Simulation summary

As2SSe2 in C2/m, monoclinic / r²SCAN+rVV10 / net spin moment: 0.00 Bohr magnetons per atom
Co2Pd7Te6 in C2, monoclinic / DFT (r2SCAN) / net spin moment: 0.00 Bohr magnetons per atom
H6SrTa2 in Fd-3m, cubic / DFT (r2SCAN) / net spin moment: 0.00 Bohr magnetons per atom
KNb6Te8 in P-3, trigonal / r²SCAN+rVV10 / net spin moment: 0.00 Bohr magnetons per atom
BaPd3Si5 in C2, monoclinic / DFT (r2SCAN) / net spin moment: 0.00 Bohr magnetons per atom
Cr6NiPd2Rb6Te12 in Fmmm, orthorhombic / r²SCAN+rVV10 / net spin moment: 0.00 Bohr magnetons per atom
As2CoCsPd in I-4m2, tetragonal / DFT (r2SCAN) / net spin moment: 0.00 Bohr magnetons per atom
Ni2Bi in Pmma / r²SCAN+rVV10 (remark: the magnetic order is undecided) / net spin moment: 0.45 Bohr magnetons per atom
BHf2 in Cmcm, orthorhombic / DFT (r2SCAN) / net spin moment: 0.00 Bohr magnetons per atom
Mg4B6O13 in I-43m / DFT (r2SCAN) / net spin moment: 0.00 Bohr magnetons per atom
FeLiS2 in R3m, rhombohedral / DFT (r2SCAN) / net spin moment: 0.00 Bohr magnetons per atom
Cr2SnBi4 in P21/m / r²SCAN+rVV10 / net spin moment: 0.00 Bohr magnetons per atom
AgHg4SbSe3 in P-43m / r²SCAN+rVV10 / net spin moment: 0.00 Bohr magnetons per atom
Ge2N in Cc / DFT (r2SCAN) / net spin moment: 0.00 Bohr magnetons per atom
Al2N3Sc in I4cm, tetragonal / DFT (r2SCAN) / net spin moment: 0.00 Bohr magnetons per atom
CrBO3 in R-3c / r²SCAN+U (remark: the magnetic order is undecided) / net spin moment: 0.60 Bohr magnetons per atom